Simulation summary

monoclinic ScCuCaSe3 [P21/m]; r²SCAN; mean electron effective mass: 0.58 m_e
orthorhombic hexaborane(10) (B6H10) [Cmc21]; r2SCAN+rVV10; mean electron effective mass: 1.50 m_e
monoclinic GdK2RbF6 [C2/m]; r²SCAN; mean electron effective mass: 0.60 m_e
monoclinic ZrSc2Li2S6 [C2/m]; r²SCAN; mean electron effective mass: 0.63 m_e
FeSn2(BO3)2 [C2/m]; r2SCAN+U+rVV10; mean electron effective mass: 0.47 m_e
rhombohedral NiCuF6 [R-3]; r2SCAN+U; mean electron effective mass: 22.00 m_e
Cs3ScSb2 [Ibam]; r2SCAN+rVV10; mean electron effective mass: 0.80 m_e
monoclinic Ag2LiBr3 [Cc]; r2SCAN+rVV10; mean electron effective mass: 0.33 m_e
Cs2MnICl6 [I4/mmm]; r2SCAN+U+rVV10; mean electron effective mass: 0.39 m_e
orthorhombic Hg3S2 [Fdd2]; r2SCAN+rVV10; mean electron effective mass: 0.67 m_e
half-Heusler YPdSb [F-43m]; r²SCAN; mean electron effective mass: 0.57 m_e
BaCr2PaO8 [P-1]; r2SCAN+U; mean electron effective mass: 32.00 m_e